Calculated properties

When K3NaN4Cl2 in Cm is calculated with hybrid DFT (HSE06), the computed band gap Eg is 0.00 eV.
When Mg2ScAl3O8 in Cm is calculated with hybrid DFT (HSE06), the computed band gap Eg is 5.20 eV.